non-crystalline SiO2 carrying 4.1 OH per nm² of surface, O atom (in C7H8OSi; bonded to C and Si; accepting an H bond from O) of the adsorbed product of the step O-H* + O-SiPh(OMe)2* → (O)2SiPh(OMe)* + MeOH (earlier: SiPh(OMe)3 binds at O-H and loses OMe as MeOH), coverage 0.69 per nm²; r²SCAN ΔSCF on r²SCAN+rVV10 geometries (remark: its lab check passed, but had no case like this; one small patch, and a learned potential made the glass; the surface is metastable, as it has a lower form; the product may have lower forms); EB(O 1s) (adsorbate-free surface E_vac = 0, calibrated to one experimental line) 538.36 eV; O 1s relative binding energy (substrate line set to zero) 0.15 eV; O 1s CLS in the initial-state approximation, relative to the substrate peak 0.17 eV; final-state contribution to the O 1s core-level shift relative to the substrate peak -0.02 eV